According to rev-vdW-DF2, BF adsorbed on Rh(100) has a shortest bond from adsorbate B to surface Rh of 2.21 Å and a B-F bond length within the adsorbate of 1.34 Å.